Computed values

With PBEsol on r2SCAN geometries, we obtain for substitutional zirconium on an ruthenium site in a-Ru₈₀P₂₀ (arithmetic mean over sites) (remark: not checked against measurements; a learned potential made the glass; other atoms move most in some hops; some hops end in hardly any well; only 2 sites gave a value; sites were chosen for an easy hop of the host's atom) an E_m (hop into adjacent Ru vacancy) of 0.44 eV.